Simulation summary

lanthanum lutetium scandium oxide La2LuScO6 [P3m1, No. 156] by SOGGA (remark: doubtful: it includes the strain energy of another functional's geometry) → formation energy from the elements -3.40 eV per atom
KCN [Cc, No. 9] by HSE06 → calculated VBM–CBM gap 7.08 eV
sodium gold selenide NaAuSe2 [P21/c, No. 14], (010) facet, thickness t = 16.7 Å by HSE06 → calculated direct band gap 0.890 eV
gallium sulfide GaS [R-3m, No. 166], beryllium substitutional on sulfur (Be(S)), site fraction 1/14 by PET-MAD-S 1.6+D3(BJ) (machine-learned potential) → substitution energy 4.78 eV